Calculated properties

| Crystal | Symmetry | Method | Crystallographic density D_x [g/cm3] | Nearest-neighbor distance averaged over all atoms [Å] | a-axis lattice constant [Å] | c-axis length [Å] | Mean Se-site bond distance (CN = 3) [Å] |
|---|---|---|---|---|---|---|---|
| tetragonal ZrOSe | I-4m2, No. 119 | PBEsol | 5.200 | 2.284 | 4.956 | 9.682 | 2.517 |